Q: What does linear response in r2SCAN give for ordered TbSe0.5S0.5 [#166]?
A: The electron-phonon coupling constant λ is 0.41.

Q: What does r²SCAN give for ordered CuBTe1.5Se0.5 [#5]?
A: The phononic thermal conductivity κph parallel to the crystallographic a axis at 300 K from the BTE at the r2SCAN level is 8.88 W/m-K, the lattice thermal conductivity along the b axis at 300 K (BTE, r2SCAN) is 7.97 W/m-K, the phonon thermal conductivity along the c axis at 300 K from r2SCAN Boltzmann transport calculations is 8.89 W/m-K, the r2SCAN BTE mean free path Λ50 at 50% thermal conductivity accumulation at 300 K is 118.9 nm, the isotopically pure average lattice thermal conductivity at 300 K (r2SCAN, BTE) is 8.89 W/m-K and the four-phonon scattering rate of heat-carrying phonons normalized to their total rate at 300 K (Boltzmann equation, r2SCAN functional) is 6.5 %.

Task: estimate the isotropic Eliashberg theory in r2SCAN result for Sc3Ge7 [#65].
Answer: isotropic Eliashberg Tc (r2SCAN, SOC-corrected where applicable) 1.4 K

Task: estimate the r²SCAN result for KSr2BiO5 [#71].
Answer: average volume per atom 17.0 A^3/atom

Task: estimate the Boltzmann equation in the hybrid HSE06 result for InO [#139].
Answer: coherence fraction κC/κL at 300 K (HSE06, BTE) 1.00 %, ratio of largest to smallest principal lattice thermal conductivity at 300 K from the phonon Boltzmann equation at the HSE06 level 1.18, lattice thermal conductivity along the least conductive direction at 300 K (BTE, HSE06) 20.25 W/m-K, mean ratio of phonon linewidth to phonon frequency at 300 K from the Boltzmann equation with HSE06 force constants 2.10 % and directionally averaged HSE06 κL at 300 K 22.7 W/m-K

Q: What does r²SCAN give for the (210) facet of CsGaBr4 [#62]?
A: The surface formation energy is 0.07 J/m^2.

Q: What does HSE give for antifluorite Li2O?
A: The calculated lowest direct bandgap is 7.16 eV.

Q: What does r²SCAN give for BaLaPb [#139]?
A: The formation enthalpy is -0.68 eV atom⁻¹.

Task: estimate the r²SCAN result for the (111) facet of Ca3Au2Bi2 [#65].
Answer: electron work function 3.63 eV

Task: estimate the r²SCAN result for TmPt7Sn2 [I4/mmm].
Answer: B0 176 GPa

Q: What does r2SCAN, from the Fermi surface give for Ba4SI3 [#13]?
A: The mean intraband plasma frequency is 2.29 eV.

Q: What does Meep, on r2SCAN with the gap of HSE06 give for SrCa3Si2 [P21/m]?
A: The WGP extinction ratio at 193 nm is 10.5 dB and the wire-grid polarizer transmittance at 193 nm is 23 %.

Task: estimate the r2SCAN+rVV10 result for BaSCl [#71].
Answer: average volume per atom 31.9 A^3/atom

Task: estimate the HSE result for Ag2BeSiS4 [#82].
Answer: smallest HSE06 direct gap between the first and second conduction bands near the band edge (up to 5 eV) 0.12 eV

Q: What does HSE give for Na4MgIn(PO4)3 [#161]?
A: The high-frequency relative permittivity is 2.47, the frequency of the softest optical mode at the Brillouin-zone center is 78 1/cm and the highest zone-centre vibrational frequency including the LO shift is 1218 1/cm.

Q: What does r²SCAN give for the (111) facet of Zr2Si [#140]?
A: The electron work function is 3.66 eV.

Q: What does HSE give for Na3Se2S [P-62m]?
A: The calculated lowest direct bandgap is 1.98 eV.

When Ba2TiSi2O8 (P4bm) is measured, the size of the birefringence is 0.01 (fresnoite, single crystal, at 589 nm, synthetic) and the refractive index is 1.775 (fresnoite).
Q: What does r2SCAN+U, of the electrons alone, at long wavelengths give for fresnoite (Ba2TiSi2O8)?
A: The birefringence is 0.023 and the refractive index is 1.774.

Task: estimate the r2SCAN, from the optical spectrum result for Sc2Pt4GaGe [#123].
Answer: free-carrier plasma energy 3.31 eV

Task: estimate the HSE result for Ho4MgS7 [#12] (remark: 4f levels left out).
Answer: calculated lowest direct bandgap 2.04 eV

Q: What does r2SCAN+rVV10 give for ordered Mg0.5Cd0.5Te0.5S0.5 [#160]?
A: The density is 4.33 g/cm^3, the formation energy with respect to competing phases is 153 meV per atom and the cohesive energy Ec is 3.14 eV atom⁻¹.

Task: estimate the r2SCAN+rVV10 result for TaSe3 [#11].
Answer: net spin moment 0.00 μ_B/atom

Task: estimate the GGA-PBEsol result for Ti2NbBi [P4/mmm].
Answer: phonon contribution to the resistivity at T = 300 K along the best-conducting axis 21.32 μΩ cm, ratio of the largest to the smallest principal resistivity 1.66, Ziman resistivity ρe-ph at T = 77 K 3.65 μΩ cm, temperature coefficient of the phonon-limited resistivity at 300 K 0.375 % per K, Drude scattering time τ at 300 K 11.3 fs and DFT-PBEsol intraband plasma frequency 3.86 eV

Task: estimate the r²SCAN result for Sr2Ti3O8 [Pmmn].
Answer: B0 123 GPa